compound, symmetry, system, method, remark, theoretical minimum direct energy gap [eV], lab value
Sn3HfO8, #71, -, r2SCAN, -, 2.486, -
Li2SnS3, #44, -, RS-DDH, -, 3.158, "Li2SnS3 (monoclinic, C2/c): band gap 2.38 eV"
CdInPS, #160, uniaxial strain ∥ [0001]: +2.4%, LDA, -, 0.335, -
BaSrHgSb2, #36, -, PBEsol, doubtful: the gap is so narrow that the bands may be crossed or inverted, 0.122, -